First-principles data

## AsC2PTi4 (P-6m2), (11-20) facet, 4.7 Å thick film
LDA results
remark: doubtful
density of states within about 0.2 eV of the Fermi level: 0.541 states/eV per atom

## BrLa5Sb3 (P63/mcm), Br_Sb^0 defect, relative to the pure elements, supercell of 36 atoms
PBEsol results
formation energy: 0.3 eV